Simulation summary

| crystal | space group | system | method | remark | result | lab value |
|---|---|---|---|---|---|---|
| Ta2Sn2S7Se | P3m1 | - | r2SCAN+rVV10 | - | density 5.781 g/cm³; mean distance to the nearest neighbour 2.526 Å; lattice constant a 3.533 Å; lattice constant c 23.99 Å; mean distance from the Ta site to its 6 nearest neighbours 2.525 Å | - |
| Ca2Pb3O8 | C2/m | - | HSE | - | density 6.975 g/cm³; mean distance to the nearest neighbour 2.183 Å; lattice constant a 11.54 Å; lattice constant b 6.605 Å; lattice constant c 5.543 Å; β of the conventional cell 110.8 ° | - |
| Rb2CsRhF6 | Fm-3m | - | HSE | - | density 4.092 g/cm³; mean distance to the nearest neighbour 2.331 Å; lattice constant a 9.455 Å; mean distance from the Cs site to its 6 nearest neighbours 2.752 Å | - |
| Hf3Cu2AgS8 | R-3m | - | r²SCAN | - | density 6.059 g/cm³; mean distance to the nearest neighbour 2.372 Å; lattice constant a 7.366 Å; lattice constant c 17.97 Å; mean distance from the Hf site to its 6 nearest neighbours 2.551 Å | - |
| KScBi2O6 | R3 | R3 order with 38% unlike pairs | HSE | - | density 6.809 g/cm³; mean distance to the nearest neighbour 2.162 Å; lattice constant a 5.751 Å; lattice constant c 30.55 Å | - |
| Ba2PbTe3 | P-3m1 | - | HSE | - | density 5.907 g/cm³; mean distance to the nearest neighbour 3.409 Å; lattice constant a 4.861 Å; lattice constant c 11.88 Å; mean distance from the Pb site to its 6 nearest neighbours 3.330 Å | - |
| CrMnCo4Al2 | P4/mmm | - | GGA-PBEsol | - | density 7.375 g/cm³; mean distance to the nearest neighbour 2.434 Å; lattice constant a 3.971 Å; lattice constant c 5.662 Å; mean distance from the Co site to its 8 nearest neighbours 2.439 Å | - |
| In6CN2 | C2/m | - | r²SCAN | - | density 7.769 g/cm³; mean distance to the nearest neighbour 2.354 Å; lattice constant a 11.64 Å; lattice constant b 3.462 Å; lattice constant c 7.839 Å; β of the conventional cell 99.56 ° | - |
| C6F8O4 | P-1 | - | r2SCAN+D3(BJ) | - | density 2.227 g/cm³; mean distance to the nearest neighbour 1.300 Å; lattice constant a 4.408 Å; lattice constant b 5.296 Å; lattice constant c 9.815 Å; mean distance from the F site to its first shell of neighbours 1.324 Å | - |
| Nb4N3 | Cmmm | - | r²SCAN | - | density 8.251 g/cm³; mean distance to the nearest neighbour 2.187 Å; lattice constant a 6.263 Å; lattice constant b 8.700 Å; lattice constant c 3.056 Å; mean distance from the Nb site to its first shell of neighbours 2.203 Å | NbN0.75 (alloy, tetragonal, I4/mmm): density = 8.32 g/cm³ (300 K, 42.9 at.% N) |
| Hf5S3Se6Te | P3m1 | - | rev-vdW-DF2 | - | density 7.194 g/cm³; mean distance to the nearest neighbour 2.635 Å; lattice constant a 3.715 Å; lattice constant c 30.71 Å; mean distance from the Hf site to its 6 nearest neighbours 2.656 Å | - |
| CsMnFeO6 | P-31m | - | r²SCAN | not the ground state | density 4.076 g/cm³; mean distance to the nearest neighbour 1.958 Å; lattice constant a 4.890 Å; lattice constant c 13.36 Å; mean distance from the Fe site to its 6 nearest neighbours 1.835 Å | - |
| TaTi2Si3C6 | P3m1 | - | r²SCAN | - | density 5.018 g/cm³; mean distance to the nearest neighbour 1.939 Å; lattice constant a 3.204 Å; lattice constant c 16.12 Å; mean distance from the Ta site to its 4 nearest neighbours 2.058 Å | - |
| BiSbTe | Pnma | - | r²SCAN | - | density 7.320 g/cm³; mean distance to the nearest neighbour 2.964 Å; lattice constant a 8.569 Å; lattice constant b 4.270 Å; lattice constant c 11.37 Å; mean distance from the Sb site to its 3 nearest neighbours 2.925 Å | - |
| In5NAs4 | I4/mmm | - | r²SCAN | - | density 6.933 g/cm³; mean distance to the nearest neighbour 2.568 Å; lattice constant a 3.922 Å; lattice constant c 27.64 Å; mean distance from the N site to its 6 nearest neighbours 2.583 Å | - |
| ordered Mg0.5Cd0.5Se | R-3m | - | r²SCAN | - | density 5.613 g/cm³; mean distance to the nearest neighbour 2.773 Å; lattice constant a 3.950 Å; lattice constant c 19.35 Å; shortest distance from Cd to another atom 2.835 Å | - |
| RbSbSeTe | R3m | - | HSE | - | density 5.066 g/cm³; mean distance to the nearest neighbour 3.083 Å; lattice constant a 4.347 Å; lattice constant c 24.87 Å; mean distance from the Rb site to its 6 nearest neighbours 3.559 Å | - |
| PtCuAl2 | Imm2 | - | GGA-PBEsol | - | density 9.248 g/cm³; mean distance to the nearest neighbour 2.582 Å; lattice constant a 2.874 Å; lattice constant b 8.025 Å; lattice constant c 4.868 Å; mean distance from the Pt site to its 12 nearest neighbours 2.716 Å | - |
| CrPt6Tl | P4/mmm | - | GGA-PBEsol | - | density 19.22 g/cm³; mean distance to the nearest neighbour 2.721 Å; lattice constant a 3.942 Å; lattice constant c 7.936 Å; mean distance from the Tl site to its 12 nearest neighbours 2.861 Å | - |
| VCr2 | P2_1/m | - | r²SCAN | - | density 7.262 g/cm³; mean distance to the nearest neighbour 2.414 Å; lattice constant a 2.493 Å; lattice constant b 4.059 Å; lattice constant c 7.004 Å; β of the conventional cell 90.28 ° | - |
| YLuAl2O6 | P4/mmm | - | HSE | - | density 6.981 g/cm³; mean distance to the nearest neighbour 1.984 Å; lattice constant a 5.183 Å; lattice constant c 3.664 Å; mean distance from the Y site to its 12 nearest neighbours 2.594 Å | - |
| In4SbAs3Ge4S4 | R3m | - | r²SCAN | - | density 4.877 g/cm³; mean distance to the nearest neighbour 2.550 Å; lattice constant a 9.041 Å; lattice constant c 17.67 Å; mean distance from the Ge site to its 4 nearest neighbours 2.600 Å | - |
| Co3GeO4 | I-42m | - | r²SCAN | - | density 5.638 g/cm³; mean distance to the nearest neighbour 1.872 Å; lattice constant a 4.517 Å; lattice constant c 9.048 Å; mean distance from the Co site to its 4 nearest neighbours 2.022 Å | - |
| Na4CuCl5 | R3m | - | HSE | - | density 2.003 g/cm³; mean distance to the nearest neighbour 2.575 Å; lattice constant a 4.233 Å; lattice constant c 53.34 Å; mean distance from the Na site to its 4 nearest neighbours 2.659 Å | - |
| Ba2FePbS6 | P4/mmm | - | GGA-PBEsol | - | density 5.025 g/cm³; mean distance to the nearest neighbour 2.565 Å; lattice constant a 4.985 Å; lattice constant c 9.706 Å; mean distance from the S site to its first shell of neighbours 2.425 Å | - |
| NbVPt14 | P-1 | - | r²SCAN | - | density 19.62 g/cm³; mean distance to the nearest neighbour 2.721 Å; lattice constant a 4.835 Å; lattice constant b 7.323 Å; lattice constant c 7.379 Å; mean distance from the V site to its 12 nearest neighbours 2.743 Å | - |
| Rb2Ga2PbSn | P4mm | - | r²SCAN | - | density 5.275 g/cm³; mean distance to the nearest neighbour 3.129 Å; lattice constant a 4.793 Å; lattice constant c 8.717 Å; mean distance from the Ga site to its 12 nearest neighbours 3.351 Å | - |
| tungsten (W) | Pm-3n | - | r²SCAN | - | density 18.92 g/cm³; mean distance to the nearest neighbour 2.601 Å; lattice constant a 5.053 Å; mean distance from the W site to its first shell of neighbours 2.912 Å | density = 19.1 g/cm³ (β (A15, Cr3Si type), pycnometric), a = 5.049 Å (β, A15, 293 K) |
| gahnite (zinc aluminate) | - | uniaxial [110] strain of +1% | HSE | - | density 4.582 g/cm³; mean distance to the nearest neighbour 1.915 Å; shortest distance from O to its first shell of neighbours 1.907 Å; longest distance from O to its first shell of neighbours 1.960 Å; mean transverse strain -0.279 % | unstrained ZnAl2O4 (gahnite, Fd-3m): density = 4.62 g/cm³ (298 K) |
| In5Al3PSb7 | Pmm2 | - | r²SCAN | - | density 5.047 g/cm³; mean distance to the nearest neighbour 2.679 Å; lattice constant a 4.464 Å; lattice constant b 8.968 Å; lattice constant c 12.64 Å; mean distance from the In site to its 4 nearest neighbours 2.789 Å | - |
| Mn3Al | P4/mmm | - | r²SCAN | - | density 7.153 g/cm³; mean distance to the nearest neighbour 2.407 Å; lattice constant a 2.766 Å; lattice constant c 5.818 Å; mean distance from the Mn site to its 14 nearest neighbours 2.588 Å | - |
| FeCo2Ga | Fm-3m | -0.8% biaxial strain in the (001) plane | r²SCAN | - | density 8.934 g/cm³; mean distance to the nearest neighbour 2.450 Å; shortest distance from Fe to its first shell of neighbours 2.450 Å; longest distance from Fe to its first shell of neighbours 2.450 Å; strain normal to the (001) plane 0.972 % | - |